Computed values

When cryolite-type CuNa3F6 in P21/c is calculated with DFT (HSE06), the E_g (HSE06 starting point for G₀W₀) is 4.26 eV.
When the (11-20) surface of Zr5CuBi3 in P63/mcm is calculated with r2SCAN, the surface energy is 1.2 J/m^2.
We ran HSE06 on HfPS in C2/m and found that its volume per atom is 17 A^3/atom.
When YMgSb in I4/mmm is calculated with r²SCAN+rVV10, the G is 39.4 GPa and the E is 99 GPa.
We ran r2SCAN on the (20-21) face of HfZnN2 in P3m1 and found that its surface energy is 1.8 J/m^2.
When K2PbCl4 in Pbam is calculated with r2SCAN, the bulk modulus is 19 GPa.
We ran r2SCAN on NaPd3H2 in Cmmm and found that its magnetization M is 0.0 μ_B/atom.
We ran r²SCAN+U on SmCrO3 in Pnma (remark: 4f moments left out) and found that its magnetization M is 0.0 μ_B/atom.